Simulation summary

CuPt-ordered InAlP₂ (R3m), neutral Va_P defect (next to 1 Al and 3 In), 28-atom cell, from the pure elements / revTPSS (remark: doubtful: it includes the strain energy of another functional's geometry) / defect formation enthalpy ΔHf 2.3 eV
Ta3Ti2C5 (C2/m), neutral C vacancy (site 3 of 3), 30-atom cell / optB88-vdW / density of states within about 0.4 eV of the Fermi energy 0.303 states/eV per atom
alpha-SnO (P4/nmm), neutral Sn vacancy, under +0.5% of biaxial strain in the (001) plane, 32-atom cell, O-rich / vdW-DF-cx (remark: doubtful: it includes the strain energy of another functional's geometry) / defect formation enthalpy ΔHf -0.1 eV
WMoN₂ (Pmc2₁), Ti_Mo defect, 1 in 8 / DFT-r2SCAN / density of states within about 0.4 eV of the Fermi energy 0.374 states/eV per atom
Mg₆AsP₃ (R3̄m) / DFT-PBE / directional harmonic mean hole mass ⟨1/mh*⟩⁻¹ 0.520 m₀
NiO₈ICl (R3), 2D sheet, 2 layers / PBE0 (remark: doubtful) / IP 10.5 eV
(110) cubic Na₃Bi surface, 5.4 Å film / DFT-PBE (remark: doubtful: it includes the strain energy of another functional's geometry) / surface formation energy 0.3 J m-2
(001) PdAu₂ surface (I4/mmm), 5.9 Å film / DFT-PBE / average nearest-neighbour interatomic distance 2.827 Å / slab thickness d between the centres of the outermost atoms 3.820 Å / minimum distance between any two atoms 2.827 Å
Sn₂SiC (R3m) / DFT (LDA) / atomic volume 21 Å³ per atom
LiH (Fm-3m), neutral H vacancy, 54-atom cell / DFT-r2SCAN / total spin magnetic moment of the cell 1 Bohr magnetons / largest single-site spin moment (m_max) 0.014 Bohr magnetons
GaInN₂ (C2/m) / DFT-PBEsol (remark: doubtful) / mean clamped-ion dielectric constant 9.634 / directionally averaged long-wavelength refractive index 3.104
(110) chalcopyrite MgSiAs₂ surface, 6.3 Å film / r2SCAN+rVV10 / IP 5.3 eV
NbCoNiSi₂ (I4̄m2) / DFT-PBEsol / density of states within about 0.4 eV of the Fermi energy 0.637 states/eV per atom / spin polarisation near the Fermi level 3.20 % / largest single-site spin moment (m_max) 0.186 Bohr magnetons
W2V2S5Te3 (Cm) / r2SCAN+D3(BJ) / unit-cell parameter a 25.78 Å / b 3.315 Å / cell length c 5.738 Å / density ρ 6.918 g/cm^3 / average nearest-neighbour interatomic distance 2.442 Å / ∠(a, c) of the conventional cell 97.69 degrees
(101) SrNi₂Ge₂ surface (I4/mmm), 11.5 Å film / r2SCAN+rVV10 / calculated electronic band gap 0.0 eV; vs lab value: bulk SrNi2Ge2 (ThCr2Si2 type, I4/mmm): band gap = 0 eV (a metal, no gap)
HfTiSSe3 (C2/m) / PET-OMat-S (machine-learned potential) (remark: doubtful: it includes the strain energy of another functional's geometry) / formation energy from the elements -1.3 eV per atom